[PET-OMAD-S (machine-learned potential)] ZnGaPS (space group R3m): heat of formation = -0.6 eV atom⁻¹
[PBE+U] hexagonal MnLa4O7 (space group P6_3mc): heat of formation = -3.4 eV atom⁻¹
[PET-OMAD-S (machine-learned potential)] HfZr2TiSi8 (space group Amm2): heat of formation = -0.7 eV atom⁻¹
[r2SCAN] CsPbSnCl5 (space group Fmmm) (remark: doubtful: it includes the strain energy of another functional's geometry): heat of formation = -1.5 eV atom⁻¹